| Crystal | Space group | Theory | Remark | Result | experiment |
|---|---|---|---|---|---|
| MnPTi | P-62m | PBE | - | maximum atomic magnetic moment μ_max 1.10 μB; spontaneous magnetization 0.06 T; absolute value of the spin polarization at E_F 9 %; min(E_non-FM) − E_FM -32 meV per magnetic atom | - |
| Fe17Sc2 | R-3m | r²SCAN | - | maximum atomic magnetic moment μ_max 2.90 μB; spontaneous magnetization 1.99 T; absolute value of the spin polarization at E_F 40 %; min(E_non-FM) − E_FM 123 meV per magnetic atom | - |
| CoF6Mn2 | C2/c | r2SCAN+U | - | maximum atomic magnetic moment μ_max 4.23 μB; spontaneous magnetization 0.00 T; min(E_non-FM) − E_FM -13.6 meV per magnetic atom | - |
| CrMnNaO4 | Imma | r2SCAN+U | - | maximum atomic magnetic moment μ_max 2.79 μB; spontaneous magnetization 0.92 T; min(E_non-FM) − E_FM 8 meV per magnetic atom | - |
| EuGa2Rh | Cmcm | r²SCAN | the magnetic order is undecided | maximum atomic magnetic moment μ_max 6.70 μB; spontaneous magnetization 1.02 T; absolute value of the spin polarization at E_F 46 %; min(E_non-FM) − E_FM 2 meV per magnetic atom | - |
| Ca2Fe2O5 | Cmce | r2SCAN+U | - | maximum atomic magnetic moment μ_max 3.74 μB; spontaneous magnetization 0.00 T; min(E_non-FM) − E_FM -287.9 meV per magnetic atom | Ca2Fe2O5 (Pnma): ordered moment 4.5 μB (for Fe, 4.2 K) |
| CuGe2MnTh | Cmme | r²SCAN | - | maximum atomic magnetic moment μ_max 3.42 μB; spontaneous magnetization 0.43 T; absolute value of the spin polarization at E_F 52 %; min(E_non-FM) − E_FM 7 meV per magnetic atom | - |
| CoLaSi | I4_1md | r²SCAN | - | maximum atomic magnetic moment μ_max 1.37 μB; spontaneous magnetization 0.00 T; absolute value of the spin polarization at E_F 0.0 %; min(E_non-FM) − E_FM -43 meV per magnetic atom | - |
| cubic perovskite F3KNi | - | PBE | - | maximum atomic magnetic moment μ_max 1.56 μB; spontaneous magnetization 0.00 T; min(E_non-FM) − E_FM -187.4 meV per magnetic atom | ordered moment 1.9 μB (perovskite, for Ni, neutron diffraction) |
| MnF3 | C2/c | r2SCAN+U+rVV10 | - | maximum atomic magnetic moment μ_max 3.30 μB; spontaneous magnetization 0.97 T; min(E_non-FM) − E_FM 7 meV per magnetic atom | ordered moment 4 μB (monoclinic, for Mn, 4.2 K) |
| MnAlSi | P4mm | PBE | - | maximum atomic magnetic moment μ_max 0.12 μB; spontaneous magnetization 0.01 T; absolute value of the spin polarization at E_F 67 %; min(E_non-FM) − E_FM 1 meV per magnetic atom | - |
| Ag7F9V2 | P1 | r²SCAN | - | maximum atomic magnetic moment μ_max 1.47 μB; spontaneous magnetization 0.00 T; absolute value of the spin polarization at E_F 6 % | - |
| MnP-type AsFe | - | r²SCAN | - | maximum atomic magnetic moment μ_max 2.03 μB; spontaneous magnetization 0.00 T; absolute value of the spin polarization at E_F 0.0 %; min(E_non-FM) − E_FM -148 meV per magnetic atom | ordered moment 0.51 μB (MnP type, for Fe, double-helix order) |
| CoCs4O4 | I-4 | PBE | - | maximum atomic magnetic moment μ_max 2.80 μB; spontaneous magnetization 0.00 T; min(E_non-FM) − E_FM -7 meV per magnetic atom | - |
| B6UW2 | R-3m | r²SCAN | the magnetic order is undecided | maximum atomic magnetic moment μ_max 0.92 μB; spontaneous magnetization 0.14 T; absolute value of the spin polarization at E_F 16 %; min(E_non-FM) − E_FM 3 meV per magnetic atom | - |
| Ag2MnSnTe4 | I-42m | r²SCAN | - | maximum atomic magnetic moment μ_max 4.38 μB; spontaneous magnetization 0.00 T; min(E_non-FM) − E_FM -14 meV per magnetic atom | - |
| H2NbO6U | Cm | r2SCAN+rVV10 | - | maximum atomic magnetic moment μ_max 0.86 μB; spontaneous magnetization 0.00 T; min(E_non-FM) − E_FM -1 meV per magnetic atom | - |
| Na2Ag2F9 | C2 | r²SCAN | - | maximum atomic magnetic moment μ_max 0.37 μB; spontaneous magnetization 0.00 T; min(E_non-FM) − E_FM -3 meV per magnetic atom | - |
| H6Mn2V | Immm | r²SCAN | - | maximum atomic magnetic moment μ_max 3.45 μB; spontaneous magnetization 0.24 T; absolute value of the spin polarization at E_F 34 %; min(E_non-FM) − E_FM -34 meV per magnetic atom | - |
| FeSnO2F2 | Cmmm | r2SCAN+U | - | maximum atomic magnetic moment μ_max 3.40 μB; spontaneous magnetization 0.00 T; min(E_non-FM) − E_FM -9 meV per magnetic atom | - |
| Mn2N | P4/nmm | r²SCAN | - | maximum atomic magnetic moment μ_max 3.39 μB; spontaneous magnetization 0.00 T; absolute value of the spin polarization at E_F 0.0 %; min(E_non-FM) − E_FM -303.7 meV per magnetic atom | Mn2N (orthorhombic, Pbcn): ordered moment 1.6 μB (for Mn, 120 K) |
| Mn2GaO4 | Cm | r²SCAN | - | maximum atomic magnetic moment μ_max 4.07 μB; spontaneous magnetization 0.00 T; min(E_non-FM) − E_FM -41 meV per magnetic atom | - |
| Fe2O6Ti | P3 | r²SCAN | - | maximum atomic magnetic moment μ_max 3.81 μB; spontaneous magnetization 0.00 T; min(E_non-FM) − E_FM -73 meV per magnetic atom | - |
| S3Zr2 | P6_322 | PBE | - | maximum atomic magnetic moment μ_max 0.20 μB; spontaneous magnetization 0.06 T; absolute value of the spin polarization at E_F 32 %; min(E_non-FM) − E_FM 3 meV per magnetic atom | - |
| F11Mn2Tl7 | Amm2 | r2SCAN+U | - | maximum atomic magnetic moment μ_max 4.23 μB; spontaneous magnetization 0.00 T; min(E_non-FM) − E_FM -13.3 meV per magnetic atom | - |
| AsPU | P4/nmm | r²SCAN | - | maximum atomic magnetic moment μ_max 1.80 μB; spontaneous magnetization 0.00 T; absolute value of the spin polarization at E_F 0.0 %; min(E_non-FM) − E_FM -10 meV per magnetic atom | - |
| Cl14ScTi6 | P1 | r2SCAN+U+rVV10 | - | maximum atomic magnetic moment μ_max 1.71 μB; spontaneous magnetization 0.00 T; min(E_non-FM) − E_FM -33 meV per magnetic atom | - |
| KOsCl6 | C2/m | r²SCAN | - | maximum atomic magnetic moment μ_max 1.58 μB; spontaneous magnetization 0.00 T; min(E_non-FM) − E_FM -17 meV per magnetic atom | - |
| I8Na6Pd | Fm-3m | r2SCAN+rVV10 | - | maximum atomic magnetic moment μ_max 1.01 μB; spontaneous magnetization 0.00 T; min(E_non-FM) − E_FM -19.5 meV per magnetic atom | - |
| CrF6W | I4/m | r2SCAN+U | - | maximum atomic magnetic moment μ_max 2.36 μB; spontaneous magnetization 0.00 T; min(E_non-FM) − E_FM -56 meV per magnetic atom | - |
| Ag3Zn4Fe3S10 | Pmm2 | r²SCAN | - | maximum atomic magnetic moment μ_max 3.40 μB; spontaneous magnetization 0.00 T; absolute value of the spin polarization at E_F 0.0 %; min(E_non-FM) − E_FM -359 meV per magnetic atom | - |
| F5K9P4V2 | Cm | r²SCAN | the magnetic order is undecided | maximum atomic magnetic moment μ_max 1.13 μB; spontaneous magnetization 0.05 T; absolute value of the spin polarization at E_F 100 %; min(E_non-FM) − E_FM 0.0 meV per magnetic atom | - |